{"formula": "Al15La3O37Zr5", "sg": "Cc", "xc": "DFT (LDA)", "remark": "doubtful: it includes the strain energy of another functional's geometry", "formation energy per atom [eV per atom]": -3.47}
{"formula": "GeSiSn", "sg": "P-3m1", "xc": "DFT (PBEsol)", "theoretical band-gap energy [eV]": 0.00}
{"formula": "CuNi2Sn", "sg": "P4/mmm", "xc": "DFT (LDA)", "formation energy per atom [eV per atom]": -0.16}
{"formula": "LiLuO2", "sg": "I41/amd", "case": "+1.5% biaxial strain in the (110) plane", "xc": "AM05", "theoretical band-gap energy [eV]": 3.90}
{"formula": "CS2", "sg": "Cmce", "case": "at 0.5 GPa", "xc": "rev-vdW-DF2", "strong-absorption onset (α = 10 μm⁻¹) [eV]": 2.876, "R(589 nm) [%]": 22.13, "n at 589 nm": 2.776, "Im(ñ) at 589 nm": 0.000, "n at 193 nm": 1.660, "Im(ñ) at 193 nm": 0.205}
{"formula": "TeZn", "sg": "R3m", "measured": "TeZn (F-43m): band gap 2.2 eV (approximate)", "xc": "AM05", "theoretical band-gap energy [eV]": 1.12}
{"formula": "Fe2O6PbZr", "sg": "R32", "xc": "DFT (r2SCAN)", "formation energy per atom [eV per atom]": -1.95}
{"formula": "zinc-blende CoN", "xc": "PBEsol+DMFT", "theoretical band-gap energy [eV]": 0.00}
{"formula": "Sc2MoO6", "sg": "I-42m", "xc": "DFT (PBEsol)", "min. optical phonon freq. at Γ (imag. as negative) [cm⁻¹]": 100.3}
{"formula": "Ag2Ta", "sg": "Immm", "xc": "vdW-DF-cx", "average Fermi velocity [10⁵ m/s]": 4.448}
{"formula": "Ga4As3Sb", "sg": "P-4m2", "case": "on the lattice of In4As3Sb", "xc": "DFT (r2SCAN)", "C44 [GPa]": 30.58, "Poisson's ratio from the Hill-averaged bulk and shear moduli": 0.000, "longitudinal sound speed in the polycrystalline material [km s⁻¹]": 3.628, "speed of sound (shear waves, polycrystal) [km s⁻¹]": 2.565, "Debye temperature from elastic wave velocities [K]": 266.1}
{"formula": "TaNb2VO10", "sg": "Cm", "case": "at 8 GPa", "xc": "PET-OMat-S+D3(BJ) (machine-learned potential)", "cell volume per atom [Å3/atom]": 12.1}
{"formula": "Ba5MgTe5S", "sg": "Cm", "xc": "PET-OMat-S+D3(BJ) (machine-learned potential)", "shear modulus (VRH average) [GPa]": 17.15, "Young's modulus E in the Hill approximation [GPa]": 43.58, "Poisson's ratio from the Hill-averaged bulk and shear moduli": 0.271, "longitudinal sound speed in the polycrystalline material [km s⁻¹]": 3.316, "speed of sound (shear waves, polycrystal) [km s⁻¹]": 1.859, "Debye temperature from elastic wave velocities [K]": 182.4}
{"formula": "Mg4ZrAg5", "sg": "P4/mmm", "xc": "SevenNet-0 (machine-learned potential)", "incompressibility [GPa]": 67}
{"formula": "LiSr2AuO4", "sg": "P4/mmm", "xc": "DFT (PBEsol)", "mass per unit volume [g/cm³]": 6.734, "mean nearest-neighbour distance [Å]": 2.163, "unit cell dimension a [Å]": 5.681, "c lattice constant [Å]": 3.386, "average distance from the Au site to its 4 nearest neighbors [Å]": 2.010}
{"formula": "CdPb4S3Se2", "sg": "R3m", "xc": "PET-MAD-S 1.6 (machine-learned potential)", "cell volume per atom [Å3/atom]": 26.4}
{"formula": "Cd2GeLa2", "sg": "Cmcm", "case": "under uniaxial strain of +1.5% in the [100] direction", "xc": "DFT (PBEsol)", "cell volume per atom [Å3/atom]": 27.4}
{"formula": "KPZn", "sg": "P-6m2", "xc": "BEEF-vdW", "C33 [GPa]": 52.17, "C44 [GPa]": 14.07, "Poisson's ratio from the Hill-averaged bulk and shear moduli": 0.218, "longitudinal sound speed in the polycrystalline material [km s⁻¹]": 4.877, "speed of sound (shear waves, polycrystal) [km s⁻¹]": 2.928, "Debye temperature from elastic wave velocities [K]": 327.2}
{"formula": "MoSn3S5Se3", "sg": "Cm", "xc": "mBEEF", "remark": "doubtful: it includes the strain energy of another functional's geometry", "formation energy per atom [eV per atom]": -0.32}
{"formula": "CaCdCu4O6", "sg": "P21/m", "xc": "DFT (PBEsol)", "min. optical phonon freq. at Γ (imag. as negative) [cm⁻¹]": 68.48}
{"formula": "VFeCo6", "sg": "P-6m2", "xc": "DFT (PBEsol)", "remark": "doubtful", "C12 [GPa]": 145.4, "C13 [GPa]": 36.43, "C33 [GPa]": 260.3, "C44 [GPa]": 105.9, "Poisson's ratio from the Hill-averaged bulk and shear moduli": 0.201, "longitudinal sound speed in the polycrystalline material [km s⁻¹]": 5.780}
{"formula": "Te4Ti3", "sg": "P63/m", "xc": "DFT (LDA)", "cell volume per atom [Å3/atom]": 24.7}
{"formula": "Co3NiAl2", "sg": "Cm", "xc": "PET-OMat-S (machine-learned potential)", "formation energy per atom [eV per atom]": -0.24}
{"formula": "V2Si", "sg": "I4/mmm", "measured": "V2Si (phase not stated): density 5.48 g/cm³ (288 to 298 K)", "xc": "DFT (r2SCAN)", "mass per unit volume [g/cm³]": 5.579, "mean nearest-neighbour distance [Å]": 2.565, "unit cell dimension a [Å]": 3.123, "c lattice constant [Å]": 7.933, "average distance from the Si site to its 10 nearest neighbors [Å]": 2.592}